We ran r2SCAN+rVV10 on a titanium(10$\bar{1}$0)/monoclinic zirconia(11$\bar{1}$) stack, fit 3 (remark: this method failed a lab check: work of separation) and found that its work per unit area to separate the interface into two free surfaces is 2.67 J m⁻². When a BaPdS$_{2}$(110)/Hf$_{2}$N$_{2}$S(0001) stack, fit 2 is calculated with r2SCAN+rVV10, the work per unit area to separate the interface into two free surfaces is 0.577 J m⁻², the shortest interatomic distance across the interface is 2.71 Å and the interfacial dipole is -1.89 eV.